Computed values

| crystal | case | functional | remark | energy difference ΔE from the AbC AbC configuration [meV per unit cell] | interlayer separation measured between the facing planes of atoms [Å] |
|---|---|---|---|---|---|
| SnSSe/HfSe2 van der Waals bilayer in AbC BcA stacking, upper SnSSe layer with Se facing HfSe2, S facing vacuum and Sn in between | sites lettered from the bottom, anions in capitals, strained to a common lattice | rev-vdW-DF2 | not checked against measurements; sensitive to the choice of valence shells | 17.34 | 3.128 |
| a bilayer of PtSSe (Se-Pt-S from the bottom) on PtSSe (S-Pt-Se from the bottom) midway between AbC AbC and AbC BcA stacking | sites lettered from the bottom, anions in capitals | r2SCAN+rVV10 | not checked against measurements | 16.57 | 3.279 |